With DFT-r2SCAN, we obtain for Pd2Pt3Ag in P-3m1 an E_form of -0.04 eV per atom.
Calculations on Hg2GeS4 in I-42m with DFT-HSE06 yield a calculated band gap E_g of 2.08 eV.